Computed values

At the r2SCAN+rVV10 level, ZrO2 with the monoclinic P21/c structure and 6.25% cationic substitution by Ce (epitaxially strained to the (111) plane of the polar phase at -3% biaxial strain, in its own lowest-energy orientation, single Zr30Ce2O64 SQS) shows an effective coordination number of Ce of 6.5, a mean Ce bond length of 2.239 Å, an effective coordination number of Zr of 6.6, a mean Zr bond length of 2.128 Å, an effective coordination number of O of 3.3 and a mean O bond length of 2.133 Å.